Computed values

transition-state theory on rev-vdW-DF2//r2SCAN+rVV10 gives the reaction HfCp(OMe)3 → Hf(OMe)3* + C5H5* (HfCp(OMe)3 = (cyclopentadienyl)trimethoxohafnium) on pristine C54-TiSi2(001) (1.57 nm² cell, gas at 10 Pa) (remark: this method missed its lab check on sticking probabilities; a higher saddle may lie on the way; the saddle may be that of another motion; the slab has a lower form; with estimated vibrations) a log10 of the rate constant of the reaction from the adsorbed state in s⁻¹ (250 °C) of 9.4.
transition-state theory on rev-vdW-DF2//r2SCAN+rVV10 predicts that tetrakis(dimethylamido)hafnium adsorbed on a full inhibitor layer of butanethiol (bound by BuSH → C4H9S* + H*; 3.6 per nm²) on unpassivated (111)-oriented CoSi2 with a terminal Si-Co-Si trilayer (1.10 nm² cell) (remark: not checked against measurements; with estimated vibrations) has a log10 of the rate constant of molecular desorption in s⁻¹ (150 °C) of 11.7.
rev-vdW-DF2//r2SCAN+rVV10 predicts that MoCl5 adsorbed on a full inhibitor layer of butylphosphonic acid (bound by BuPO3H2 → PC4H10O3* + ½ H2; 5.2 per nm²), less one molecule per cell, on bare cubic TaN(100), distorted (1.54 nm² cell) (remark: not checked against measurements; its electronic state is in doubt; the adsorbed precursor is ionized, so this holds only at about one per cell; the ideal slab's distortion is peculiar to this cell; the reference layer relaxed to a lower form) has a molecular adsorption energy (negative if bound) of -1.92 eV.
optB88-vdW//r2SCAN+rVV10 predicts that the reaction O-H* + Ru(EtCp)2 → O-Ru(EtCp)* + EtCpH (Ru(EtCp)2 = bis(ethylcyclopentadienyl)ruthenium) at a full inhibitor layer of pyridine (bound by pyridine → C5H4N* + H*; 2.0 per nm²), less one molecule per cell, on amorphous MoO3 with an OH density of 4.1 nm⁻², as a model of native Mo oxide (1.46 nm² cell) (remark: not checked against measurements; a structure isn't fully relaxed; one patch of a glass that a learned potential made) has a reaction energy (from the separated reactants to the adsorbed products) of -0.38 eV.
HSE06-D3(BJ)//r2SCAN+rVV10 predicts that the reaction Ru(tmm)(CO)3 → RuC7H6O3* (in which the surface's O-H bond parts; Ru(tmm)(CO)3 = tricarbonyl(trimethylenemethane)ruthenium) at a full inhibitor layer of (dimethylamino)trimethylsilane (bound by SiMe3(NMe2) + H* → SiC3H9* + C2H7N; 3.1 per nm²) on (-111) facet of monoclinic HfO2 bearing 2.3 terminal and 2.3 bridging hydroxyl (OH) groups per square nanometer (1.31 nm² cell) (remark: not checked against measurements; other bonds change too) has a reaction energy (from the separated reactants to the adsorbed products) of 2.68 eV.
transition-state theory on rev-vdW-DF2//r2SCAN+rVV10 predicts that the reaction MoF6 → MoF5* + F* on clean (111) facet of Ir (1.02 nm² cell, gas at 10 Pa) (remark: this method missed its lab check on sticking probabilities; a higher saddle may lie on the way; the adsorbed molecule has a nearly broken bond; the saddle may be that of another motion) has a Arrhenius activation energy of the reaction from the adsorbed state (250 °C) of 0.21 eV, a log10 of the rate constant of the reaction from the adsorbed state in s⁻¹ (250 °C) of 10.8 and a log10 of the forward rate per site in s⁻¹, ignoring the reverse reaction (250 °C) of 0.1.
transition-state theory on ωB97M-V//r2SCAN+rVV10 predicts that the reaction O-H* + MoO2Cl2 → O-MoO2Cl* + HCl at a full inhibitor layer of pinacolborane (bound by HBpin + H* → BC6H12O2* + H2; 2.7 per nm²) on amorphous Al2O3 with 7.2 OH per nm² (1.11 nm² cell, gas at 10 Pa) (remark: not checked against measurements; from a constrained structure, not a true saddle; one patch of a glass that a learned potential made; the slab has a lower form; with estimated vibrations) has a log10 of the rate constant of the reaction from the adsorbed state in s⁻¹ (400 °C) of 4.2.
transition-state theory on optB88-vdW//r2SCAN+rVV10 predicts that H2 adsorbed on amorphous Si3N4 with 4.3 NH2 and 4.3 NH per nm², carrying the product of N-H* + MoCp2H2 → N-MoH2(C5H5)* + CpH (1.16 nm² cell, gas at 10 Pa) (remark: not checked against measurements; includes a rearrangement of the surface; one patch of a glass that a learned potential made; the slab has a lower form) has a log10 of the equilibrium fractional coverage by the intact molecule, ignoring reactions (250 °C) of -9.7.
transition-state theory on rev-vdW-DF2//r2SCAN+rVV10 predicts that the reaction N-H* + RuCp2 → N-Ru(C5H5)* + CpH (RuCp2 = bis(cyclopentadienyl)ruthenium) on TiN(111) surface with 1 ML of NH at the lattice positions of the next N layer (0.93 nm² cell, gas at 10 Pa) (remark: this method missed its lab check on sticking probabilities) has a Arrhenius activation energy of the reaction from the adsorbed state (250 °C) of 2.94 eV, a log10 of the rate constant of the reaction from the adsorbed state in s⁻¹ (250 °C) of -14.7, a log10 of the reverse rate constant in s⁻¹ (250 °C) of 7.3 and a log10 of the reaction probability per collision (250 °C) of -27.1.
transition-state theory on r2SCAN+rVV10 predicts that H2O adsorbed on a full inhibitor layer of 1-hexyne (bound by BuCCH → C6H9* + ½ H2; 5.4 per nm²) on clean (110) facet of W (1.48 nm² cell, gas at 10 Pa) (remark: this method missed its lab check on layers' densities and losses) has a log10 of the equilibrium fractional coverage by the intact molecule, ignoring reactions (250 °C) of -6.7.
transition-state theory on rev-vdW-DF2//r2SCAN+rVV10 gives bis(cyclopentadienyl)ruthenium adsorbed on H/Ru(0001) (θ = 1 ML, fcc hollows) (1.01 nm² cell, gas at 10 Pa) (remark: not checked against measurements; another reaction may be faster) a log10 of the equilibrium fractional coverage by the intact molecule, ignoring reactions (250 °C) of -7.8.
optB88-vdW//r2SCAN+rVV10 predicts that the reaction Hf(NMe2)4 → Hf(NMe2)3* + NMe2* (Hf(NMe2)4 = tetrakis(dimethylamido)hafnium) on clean (111) facet of Rh (0.99 nm² cell) (remark: r2SCAN+rVV10 missed its lab check on barriers; crowded by its periodic images; its electronic state is in doubt; r2SCAN+rVV10's magnetism here may be an artefact) has an activation barrier (from the adsorbed state) of 0.78 eV and a transition-state energy (relative to the separated reactants) of -2.54 eV.
r2SCAN+rVV10 predicts that the reaction Si-H* + RuCp2 → Si-Ru(C5H5)* + CpH (with further changes of bonds; RuCp2 = bis(cyclopentadienyl)ruthenium) on Si0.5Ge0.5(100)-(2×1):H (1 H per dimer atom) (1.22 nm² cell) (remark: this method missed its lab check on barriers; one random arrangement of the alloy) has an activation barrier (from the adsorbed state) of 1.75 eV and a transition-state energy (relative to the separated reactants) of 1.17 eV.
transition-state theory on r2SCAN+rVV10 gives the reaction O-H* + Ru(EtCp)2 → O-Ru(EtCp)* + EtCpH (Ru(EtCp)2 = bis(ethylcyclopentadienyl)ruthenium) at a full inhibitor layer of CF3COOH (bound by CF3COOH + OH* → C2O2F3* + H2O; 3.4 per nm²), less one molecule per cell, on amorphous SiO2 with 4.1 OH/nm² (1.45 nm² cell, gas at 10 Pa) (remark: not checked against measurements; one patch of a glass that a learned potential made; the separated products may be too high; the slab has a lower form; with estimated vibrations) a log10 of the prefactor of desorption of the gaseous product in s⁻¹ (250 °C) of 20.5 and a log10 of the rate constant of desorption of the gaseous product in s⁻¹ (250 °C) of 11.7.
r2SCAN+rVV10 predicts that the reaction O-H* + Hf(NMe2)4 → O-Hf(NMe2)3* + HNMe2 (Hf(NMe2)4 = tetrakis(dimethylamido)hafnium) at a full inhibitor layer of 3-hexyne (bound by hexyne → C6H10*; 0.6 per nm²) on disordered RuO2 layer on Ru(0001), with 3.8 OH per nm² (a model of ruthenium's native oxide) (1.57 nm² cell) (remark: an unconfirmed saddle; one patch of a glass that a learned potential made) has a Bader charge of the reacting O atom at the transition state of -1.13 e, a Bader charge of the reacting H atom at the transition state of 0.58 e, a Bader charge of the reacting Hf atom at the transition state of 2.48 e and a Bader charge of the reacting N atom at the transition state of -1.23 e.
rev-vdW-DF2//r2SCAN+rVV10 predicts that the reaction HfCp(NMe2)3 → Hf(C5H5)(NMe2)2* + NMe2* (HfCp(NMe2)3 = (cyclopentadienyl)tris(dimethylamido)hafnium) at a full inhibitor layer of octylphosphonic acid (bound by OctPO3H2 → PC8H18O3* + ½ H2; 5.4 per nm²) on clean (111) facet of Cu (1.48 nm² cell) (remark: not checked against measurements; a structure isn't fully relaxed; a surface atom is drawn up, over an unknown barrier; from a constrained structure, not a true saddle; its electronic state is in doubt) has a transition-state energy (relative to the separated reactants) of 3.47 eV, an activation barrier (from the adsorbed state) of 3.97 eV and a shift of the transition-state energy by the inhibitor (inhibited less uninhibited surface, each at its best site) of 3.66 eV.
transition-state theory on r2SCAN+rVV10 predicts that the reaction O-H* + Hf(NEtMe)4 → O-Hf(NEtMe)3* + HNEtMe (Hf(NEtMe)4 = tetrakis(ethylmethylamido)hafnium) on 4H-SiC(0001), with one OH on each top Si atom (1.80 nm² cell, gas at 10 Pa) (remark: this method missed its lab check on sticking probabilities; on the hexagonally stacked one of this polytype's two terraces) has a log10 of the net rate per site in s⁻¹, ignoring competing reactions (150 °C) of 3.8, a log10 of the net rate per site in s⁻¹, ignoring competing reactions (250 °C) of 2.6, a log10 of the net rate per site in s⁻¹, ignoring competing reactions (350 °C) of 1.7 and a log10 of the net rate per site in s⁻¹, ignoring competing reactions (450 °C) of 1.0.
transition-state theory on HSE06-D3(BJ)//r2SCAN+rVV10 predicts that the reaction MoO2Br* + H2 → MoHO2* + HBr on N-MoO2Br* on AlN(0001) (surface Al terminated by 75% NH2 and 25% NH3), formed by reaction of MoO2Br2 with N-H* and elimination of HBr (1.00 nm² cell, gas at 10 Pa) (remark: not checked against measurements; the adsorbed by-product has given its proton to another atom; the polar slab has an unscreened field; the precursor's own reaction is doubtful; with estimated vibrations) has a Arrhenius activation energy of desorption of the gaseous product (250 °C) of 0.36 eV and a log10 of the rate constant of desorption of the gaseous product in s⁻¹ (250 °C) of 12.2.
transition-state theory on optB88-vdW//r2SCAN+rVV10 predicts that tricarbonyl(trimethylenemethane)ruthenium adsorbed on (2×1)-reconstructed Si(100) with each dimer capped by one OH and one H (OH groups all on the same side of the row) (1.18 nm² cell, gas at 10 Pa) (remark: not checked against measurements) has a log10 of the equilibrium fractional coverage by the intact molecule, ignoring reactions (250 °C) of -7.7.
transition-state theory on optB88-vdW//r2SCAN+rVV10 predicts that the reaction Ru(dmpd)* + H2 → RuH* + Hdmpd on Cu2O(100) with 5.6 bridging OH per nm² (a model of copper's native oxide), carrying the product of O-H* + Ru(dmpd)2 → O-Ru(dmpd)* + Hdmpd (1.43 nm² cell, gas at 10 Pa) (remark: not checked against measurements; a bond of the adsorbed molecule is much longer than in the gas; a spin crossing wasn't calculated; the precursor's own reaction is doubtful; the reference surface relaxed to a lower form) has a Arrhenius activation energy of the reaction from the adsorbed state (250 °C) of 0.15 eV, a log10 of the rate constant of the reaction from the adsorbed state in s⁻¹ (250 °C) of 11.9 and a log10 of the forward rate per site in s⁻¹, ignoring the reverse reaction (250 °C) of 1.4.
transition-state theory on HSE06-D3(BJ)//r2SCAN+rVV10 (no better than guessing on published processes) predicts that the initial uptake of SiCl4 with no inhibitor on clean Ge(100)-p(2×2) with buckled dimers vs. amorphous SiO2 with 4.1 OH/nm² (precursor at 10 Pa) (remark: r2SCAN+rVV10 missed its lab check on sticking probabilities; first steps on ideal surfaces, not a film's selectivity; one patch of a glass that a learned potential made; the reference surface relaxed to a lower form; the slab has a lower form; this approach missed its lab check on selectivity; uptake on bare Ge may be too low) has a log10 of the uptake rate on bare Ge over that on SiO2 (400 °C) of 5.4 and a log10 of the uptake rate on bare Ge over that on SiO2 (500 °C) of 4.3.
r2SCAN+rVV10 gives the reaction Ru(C5H5)(CO)2* + H2 → RuH(CO)2* + CpH on amorphous TiO2 (4.1 OH/nm²) after O-H* + RuCpEt(CO)2 → O-Ru(C5H5)(CO)2* + C2H6 (1.46 nm² cell) (remark: one patch of a glass that a learned potential made) a Bader charge of the reacting Ru atom at the transition state of 1.07 e.